According to r2SCAN meta-GGA, IrNi5 (P-62m) (+0.75% biaxial strain in the (0001) plane) has a calculated band gap E_g of 0.00 eV. According to optPBE-vdW, monoclinic Ti6C3N2 (C2/m, No. 12) (biaxially strained by -2% in the (010) plane) has an atomic volume of 10.6 Å³ per atom.